{"compound": "NV⁻ in 3C-SiC with back C at (−1.1, −2, −2)% strain", "method": "r2SCAN hyperfine tensor", "¹³C hyperfine dipole–dipole term b at the C1 position [MHz]": 31.7}